{"formula": "reaction Ru(dmbd)(CO)3* → Ru(dmbd)(CO)2* + CO* on Ru(10-15) precovered with 5.9 O per nm²", "case": "1.69 nm² cell, dmbd: 2,3-dimethylbutadiene", "xc": "r²SCAN+rVV10//rev-vdW-DF2", "remark": "the same calculation in rev-vdW-DF2 missed its lab check on clean surfaces' barriers; the search may have missed a lower arrangement of the layer; the clean surface was searched harder than the layer; it binds differently on the clean surface", "energy of the transition state less that on the clean surface, both relative to the gas [eV]": 1.88}